[r2SCAN+U] Cs2MnO3 (space group Cmce): bulk modulus B_0 = 31 GPa
[r2SCAN+rVV10] Li2Ge2S5 (space group Pmm2): bulk modulus B_0 = 36 GPa
[r2SCAN+rVV10] OsW2Te4 (space group P-1): bulk modulus B_0 = 51 GPa
[r2SCAN+rVV10] ordered K0.5Na0.5SbSeS (space group P1): bulk modulus B_0 = 18 GPa
[r2SCAN] Al2Ge2O7 (space group P-1): bulk modulus B_0 = 236 GPa
[r2SCAN+U] LiWOF4 (space group P4/n): bulk modulus B_0 = 28 GPa
[r2SCAN] NaZnSnSb (space group P212121): bulk modulus B_0 = 41 GPa
[r2SCAN+rVV10] Pb2TeSe (space group I41/amd): bulk modulus B_0 = 48 GPa
[r2SCAN] Y5RhAu9 (space group I4mm): bulk modulus B_0 = 110 GPa
[r2SCAN+rVV10] skutterudite Sn3Ir2S3 (space group R-3): bulk modulus B_0 = 118 GPa
[r2SCAN+rVV10] Sb2S5 (space group Ama2): bulk modulus B_0 = 13 GPa
[r2SCAN] YMgO (space group Cmce): bulk modulus B_0 = 59 GPa
[r2SCAN] YZrSi2O3N3 (space group Cc): bulk modulus B_0 = 168 GPa
[r2SCAN+rVV10] GaAsHI (space group P3m1): bulk modulus B_0 = 27 GPa
[r2SCAN] LiTi3Pd2O (space group Fd-3m): bulk modulus B_0 = 152 GPa
[r2SCAN+U] HfVO3 (space group Pna21): bulk modulus B_0 = 173 GPa